Simulation summary

* Pd at the Σ9 (114)[1-10] symmetric tilt grain boundary in fcc Cu, substituting on the most compressed Cu site, one solute atom per 1.08 nm²: r2SCAN (remark: this method missed its lab check) energy change on moving the solute from a substitutional site in bulk Cu to the segregation site 0.06 eV